Within r2SCAN, the tetragonal Cu$_{5}$Ta (101) surface in No. 123 (7.8 Å thick film) is found to have an avg. NN distance r$_{NN}$ of 2.483 Å, a film thickness t from the outermost nuclear positions of 6.832 Å and a minimum interatomic distance of 2.431 Å.
Within r2SCAN, the tetragonal Ca$_{5}$GeZn$_{4}$ (110) surface in No. 123 (7.6 Å thick film) is found to have an avg. NN distance r$_{NN}$ of 3.066 Å, a film thickness t from the outermost nuclear positions of 5.241 Å and a minimum interatomic distance of 2.990 Å.
the trigonal ordered Ge$_{0.5}$Si$_{2.5}$C (11-20) surface in No. 156 (8.4 Å thick film) was studied in r2SCAN, where its avg. NN distance r$_{NN}$ equals 2.006 Å, its film thickness t from the outermost nuclear positions equals 8.163 Å and its minimum interatomic distance equals 1.807 Å.
Within r2SCAN, the orthorhombic CrIr$_{2}$ (001) surface in No. 63 (4.2 Å thick film) is found to have an avg. NN distance r$_{NN}$ of 2.471 Å, a film thickness t from the outermost nuclear positions of 2.126 Å and a minimum interatomic distance of 2.462 Å.